Computed values

[HSE06] zinc-blende GaAs (F-43m), interstitial C, charge 0, spin 1, about Cs symmetry, nucleus: As with 4 Ga at 2.42 to 2.46 Å, 4.91 Å from the atom with the most spin, mean of 2 alike: ⁷⁵As NQCC = 16.4 MHz, η = 0.76, spin-up minus spin-down electron count in the atom's Voronoi cell = 0.029 electrons, s contribution to the site's PAW-sphere spin magnetisation = 0.003 electrons, atomic p spin population ρ_p (PAW sphere) = 0.012 electrons, N_d↑ − N_d↓ in the atom's PAW sphere = 0.001 electrons
[PBEsol on HSE06 geometries] α-quartz silicon(IV) oxide, phosphorus–arsenic defect pair (P_Si–As_Si), charge +1, spin 1/2, about C1 symmetry, nucleus: As with 4 O at 1.72 to 2.01 Å, part of the defect and with the most spin (remark: this charge is never the stable one): ⁷⁵As NQCC = -86.9 MHz, spin-up minus spin-down electron count in the atom's Voronoi cell = 0.362 electrons